Simulation summary

1. BiSbTe2 [P3m1]: PBE+D3(BJ) enthalpy of formation -0.15 eV per atom
2. CsLaSn2O6 [I-42m]: r2SCAN meta-GGA (remark: doubtful: it includes the strain energy of another functional's geometry) enthalpy of formation -2.23 eV per atom
3. W3SnS8 [P-6m2]: DFT-LDA (remark: doubtful: it includes the strain energy of another functional's geometry) enthalpy of formation -0.80 eV per atom
4. ScInN2 [R-3m]: DFT-LDA (remark: doubtful: it includes the strain energy of another functional's geometry) enthalpy of formation -1.39 eV per atom
5. HfSeTe, 2D form: DFT (PBEsol) enthalpy of formation -1.04 eV per atom
6. Hf2SSe3 [P-3m1], ordered P-3m1 structure with 25% unlike-atom pairs: PET-MAD-S 1.6+D3(BJ) (machine-learned potential) enthalpy of formation -1.63 eV per atom
7. AuMnC2O6 [R-3]: DFT-LDA enthalpy of formation -1.27 eV per atom
8. Pb2NbSnO6 [I4mm]: SCAN (remark: doubtful: it includes the strain energy of another functional's geometry) enthalpy of formation -1.83 eV per atom
9. H2TaNbO6 [C2/c]: MACE-MPA-0 (machine-learned potential) enthalpy of formation -2.33 eV per atom
10. SrMg2 [Fd-3m]: optB88-vdW (remark: doubtful: it includes the strain energy of another functional's geometry) enthalpy of formation -0.13 eV per atom; vs expt.: SrMg2 (Laves phase, P63/mmc): formation enthalpy -21.3 kJ/mol
11. ZrMoSi2 [R-3m]: DFT (PBE) enthalpy of formation -0.26 eV per atom
12. 2H-SiC: PBE+D3 (remark: doubtful: it includes the strain energy of another functional's geometry) enthalpy of formation -0.28 eV per atom; vs expt.: SiC (cubic, beta, F-43m): formation enthalpy -65.3 kJ/mol (298.15 K)